DFT results

We ran r²SCAN on PbHgSe2 (P4/mmm, tetragonal) and found that its DOS within ~0.2 eV of EF is 0.227 states/eV per atom and its ⟨vF⟩ is 7.219 10⁵ m/s.
We ran r²SCAN on indium antimonide (remark: doubtful: so small a gap may close between the k-points) and found that its calculated band-gap energy is 0.02 eV. When it is measured, the band gap is 0.17 eV (zincblende, 300 K).